Calculated properties

With one-shot HSE06 on r2SCAN+rVV10 orbitals and geometries, we obtain for a free-standing (100) slab of antipolar orthorhombic (Pbca) Hf0.5Zr0.5O2 with 6 cation layers (hkl for a 10.0 × 5.2 × 5.1 Å cell, Hf/Zr planes alternating, 2 × (O → NH) per face per 27 Å²) (remark: not checked against measurements; the bare film is only metastable) a substitution energy relative to the clean slab, per O replaced by NH, with NH3 as reactant and H2O as by-product (negative if exothermic) of 0.823 eV.
Calculations on an unsupported 6-cation-layer (010) slab cleaved from ferroelectric o-HfO2 (Pca21) (bulk P along [001], 1 surface oxygen per face per 26 Å² cell replaced, each by 2 chlorine atoms) with PBEsol on r2SCAN+rVV10 geometries (remark: not checked against measurements; the bare film is only metastable) yield an E_sub per substitution of 2 Cl for one O on the pristine slab, using HCl and producing H2O (negative when energetically favoured) of -1.369 eV.